DFT results

According to DFT-r2SCAN, Nb9Mo7 (Pm-3m) has a nearest neighbours (Nb–Mo) of 2.78 Å and a nearest neighbours (Nb–Nb) of 2.82 Å.

At the DFT-r2SCAN level, Sr2YPd4Sn3 (P-4m2) shows a colour CIELAB (L*) of 76, a colour CIELAB (a*) of 5, a colour CIELAB (b*) of 5 and a colour CIELAB (C*) of 7.

According to r2SCAN+rVV10, Cl6Li2Re (R-3) has an energy of formation of -1.48 eV/atom.

According to DFT-r2SCAN, Cu2HgS4Sn (Pmn21) has an elastic constant (C44) of 21.2 GPa, an elastic constant (C55) of 21.0 GPa and an elastic constant (C66) of 22.0 GPa.

At the DFT-r2SCAN level, CaN2Ti (Pmmn) shows a bulk over shear modulus of 2.22, a longitudinal sound speed of 7.62 km/s, a transverse sound speed of 4.04 km/s, a mean sound speed of 4.52 km/s, a Debye temperature of 567 K and a minimum lattice thermal conductivity of 1.6 W/(m K).

At the DFT-r2SCAN level, F2GdS2Y (P4mm) shows a volume of 16.5 Å³/atom.

At the DFT-r2SCAN level, Al4Au4Ca (P42/nmc) shows an interband ε2 (3 eV) of 12 and an interband ε2 (5 eV) of 4.8.

At the r2SCAN+rVV10 level, C7H7CuINO2 (P21/c) shows an energy above hull of 176 meV/atom, a cohesive energy of 4.84 eV/atom, a density of 2.56 g/cm³ and a formation energy with spin-orbit coupling of -0.290 eV/atom.

According to DFT-r2SCAN, zinc orthoarsenite (Pbam) has a mean electron mass of 1.60 m_e.

At the DFT-r2SCAN level, Ga2Mn2S5 (P-3m1) shows a mean spins with what they induce (Mn) of 4.88 μB.

At the DFT-r2SCAN level, Ir5RuV2 (Amm2) shows an energy of formation of -0.51 eV/atom.

At the DFT-r2SCAN level, Mg2N4NbTa (P2/m) shows a states at the Fermi level per eV per atom of its element (Ta 5d) of 0.59, a states at the Fermi level per eV per atom of its element (Nb 4d) of 0.91 and a states at the Fermi level per eV per atom of its element (N 2p) of 0.15.

According to DFT-r2SCAN, Sc3Ti5N8 (R-3m) (remark: metallic, and in good metals electrons carry most of the heat) has an electronic thermal conductivity by Wiedemann Franz at 300 K of 32 W/(m K), a bulk over shear modulus of 1.36, a longitudinal sound speed of 10.2 km/s, a transverse sound speed of 6.23 km/s, a mean sound speed of 6.89 km/s, a Debye temperature of 949 K and a minimum lattice thermal conductivity of 2.7 W/(m K).

According to DFT-r2SCAN, Au6MgMn (C2/m) has a bulk modulus of 132 GPa.

According to DFT-r2SCAN, BaCuZn2 (R3m) has a volume of 23.5 Å³/atom.

According to r2SCAN+rVV10, InSr2Te5Y (Cmc21) has a nearest neighbours (In–Te) of 2.71 Å, a nearest neighbours (Y–Te) of 3.00 Å and a nearest neighbours (Sr–Te) of 3.35 Å.

At the r2SCAN+rVV10 shifted to the HSE06 gap level, AlIn2S6Y (C2/c) shows an onset of direct absorption at 1 per μm of 3.11 eV, a calculated onset above band gap of 0.36 eV, an onset of direct absorption at 10 per μm of 3.52 eV, a direct absorption at 589 nm of 0.00 per μm and an efficiency of an ideal solar cell 0.5 μm thick by direct absorption of 3.7 %.

According to DFT-r2SCAN, AgAuCaSc (F-43m) has an interband ε2 (0.5 eV) of 51, an interband ε2 (0.75 eV) of 14, an interband ε2 (1 eV) of 6.8, an interband ε2 (1.25 eV) of 5.6, an interband ε2 (1.5 eV) of 7.1 and an interband ε2 (2 eV) of 7.2.

At the DFT-r2SCAN level, Cu2RhZr3 (Cmmm) shows a permittivity at 633 nm (ε1) of -8.8 and a permittivity at 633 nm (ε2) of 15.

According to r2SCAN+rVV10, NbS2 (P63/mmc) has a volume of 19.4 Å³/atom.

According to DFT-r2SCAN, AlIn2MnS6 (C2/c) has a shear modulus of 27.7 GPa, a Young's modulus of 73.4 GPa, a Poisson ratio of 0.32, a density of 3.94 g/cm³, a hydrostatic bulk modulus of 69.1 GPa and a universal anisotropy index of 1.4.

According to DFT-r2SCAN, Mg3NiRh2Sn3 (P-62m) has a bulk modulus of 104 GPa.

According to r2SCAN+rVV10, CePu3Rb3S8 (R-3m) has a sizes of spin moments (with spin-orbit coupling, Ce) of 0.66 μB, a sizes of spin moments (with spin-orbit coupling, Pu) of 4.41 μB and a net spin moment (with spin-orbit coupling) of 14.54 μB per formula unit.

At the DFT-HSE06 level, C17H15BrO4 (P-1) shows a calculated band gap of 4.62 eV.

According to r2SCAN+rVV10, AuSbSe3Sr (P21/m) has an interband ε2 (0.5 eV) of 26, an interband ε2 (0.75 eV) of 6.5, an interband ε2 (1 eV) of 3.1, an interband ε2 (1.25 eV) of 3.2, an interband ε2 (1.5 eV) of 4.6 and an interband ε2 (2 eV) of 6.7.

According to DFT-r2SCAN, PRh2Sr8 (C2/m) has an elastic constant (C44) of 8.6 GPa, an elastic constant (C55) of 14.2 GPa, an elastic constant (C66) of 16.1 GPa, an elastic constant (C15) of -5.1 GPa, an elastic constant (C25) of 0.7 GPa and an elastic constant (C35) of 1.4 GPa.

According to r2SCAN with spin–orbit coupling, AgLiTe4Tl2 (I-4) has a valence split off energy of 0.71 eV, a valence spin splitting of 1 meV, a conduction spin splitting of 8 meV and a conduction spin splitting coefficient α of 0.78 eV Å.

At the r2SCAN+rVV10 level, AsMnRb (P4/nmm) shows a mean Bader basin volume (Rb) of 28.6 Å³, a mean Bader basin volume (Mn) of 14.8 Å³ and a mean Bader basin volume (As) of 34.7 Å³.

According to r2SCAN+rVV10, CaMgTe2 (R-3m) has a mean Bader charge (Ca) of 1.46 e, a mean Bader charge (Mg) of 1.65 e and a mean Bader charge (Te) of -1.56 e.

At the r2SCAN+rVV10 level, GeSeTh2 (R-3m) shows a mean interband ε2 from 800 to 2500 nm of 8.2.

At the r2SCAN+rVV10 level, Se4Tl5U (C2/m) shows a nearest neighbours (U–Se) of 2.91 Å and a nearest neighbours (Tl–Se) of 3.00 Å.

At the DFT-r2SCAN level, Pt5Si2Y2 (P4/mmm) shows a volume of 17.1 Å³/atom.